## ZnIn5Al3SnN10 (space group P1)
r²SCAN results
mass density: 6.06 g/cm³
formation energy ΔEcp relative to the most competing phases: 29 meV per atom
atomisation energy per atom: 4.30 eV/atom

## TiHfTe (space group #129)
r²SCAN+D4 results
formation enthalpy: -0.56 eV/atom

## PtPdS2 (space group #84), H_i
r²SCAN+rVV10, against HSE06's band edges results
E_f(H_i⁺, EF = E_VBM): -0.11 eV

## IrLaO3 (space group #62), Ca_La
r²SCAN, against HSE06's band edges results
deepest defect energy level (above the VBM or below the CBM, whichever is closer): 0.19 eV
energy of the defect's acceptor level (E_VBM = 0): 0.19 eV

## CrPdO4 (space group #65)
r²SCAN results
calculated lowest direct bandgap: 0.37 eV

## Ga3Ta2Ge (space group #38)
r²SCAN results
cell volume per atom: 16.1 Å^3/atom

## half-Heusler TiRhSb (space group F-43m)
r²SCAN results
formation energy ΔEcp relative to the most competing phases: -278 meV per atom

## ScMg2SbO6(10-14) (space group #148)
r²SCAN results
surface energy γ: 1.50 J m-2

## TiNi6Si (space group Fm-3m)
r²SCAN results
shear modulus μ: 108 GPa
Young's modulus: 280 GPa

## Rh2SiSb (space group P21/m)
PBEsol results
bulk modulus K: 176 GPa

## K12OS5 (space group #189)
r²SCAN+rVV10 results
net magnetic moment μ: 0.00 μB/atom

## NiFeSi2 (space group #4)
r²SCAN results
cell volume per atom: 10.8 Å^3/atom